Calculated properties

* tetragonal Ti<sub>4</sub>CN (space group I-4m2, no. 119), (100) surface, film thickness 8.3 Å: RPBE workfunction 3.32 eV
* rutile VO<sub>2</sub> (space group P4<sub>2</sub>/mnm, no. 136), (100) surface, film thickness 9.1 Å: DFT (PBE) workfunction 5.58 eV [measured: VO2 (P21/c): work function 4.81 eV]
* Co3Ni2Si10 (space group C2/m), (100) surface, 10.8 Å film: DFT-LDA workfunction 5.15 eV
* orthorhombic Al<sub>4</sub>NiTi (space group Amm2, no. 38), (010) surface, film thickness 5.9 Å: rSCAN workfunction 4.34 eV
* PtNiGeSi (space group Pmn21), (010) surface, 10.8 Å film: DFT (PBE) workfunction 4.67 eV
* PtSSe, Bi substituting for Se in a sheet, 1 in 12: DFT (PBEsol) (remark: doubtful) workfunction 5.13 eV
* tetragonal MnCsP (space group P4/nmm, no. 129), (100) surface, film thickness 9.5 Å: DFT (PBEsol) workfunction 2.19 eV
* monoclinic CuAgO<sub>2</sub> (space group C2/m, no. 12), (010) surface, film thickness 5.7 Å: DFT-LDA workfunction 6.34 eV
* cubic PtS<sub>2</sub> (space group Pa-3, no. 205), (110) surface, film thickness 10.3 Å: DFT (PBEsol) workfunction 5.49 eV
* tetragonal ordered GaSb<sub>0.5</sub>As<sub>0.5</sub> (space group P4mm, no. 99), 2D sheet, thickness of 3 layers: PBEsol+D3 (remark: doubtful) workfunction 4.88 eV
* LaTe<sub>3</sub>, 2D sheet: DFT (PBEsol) workfunction 5.46 eV
* tetragonal HfCo<sub>2</sub>Si<sub>2</sub> (space group I4/mmm, no. 139), (100) surface, film thickness 7.5 Å: DFT (PBE) workfunction 4.58 eV
* P, substitutional Sn in a sheet, 1/32 substitution: DFT (PBEsol) (remark: doubtful) workfunction 5.71 eV
* L11 CuPt (space group R-3m, no. 166), (11-20) surface, film thickness 9.6 Å: DFT (PBE) workfunction 4.85 eV
* CaPd2As2 (space group I4/mmm), (100) surface, 8.6 Å film: vdW-DF workfunction 4.00 eV
* rock-salt NiH, (001) surface, film thickness 5.5 Å: DFT (PBEsol) workfunction 4.94 eV